Simulation summary

We ran GGA-PBE on orthorhombic TiPtSi [Pnma] (+1.2% biaxial strain in the (100) plane) and found that its volume is 15.2 Å³ per atom.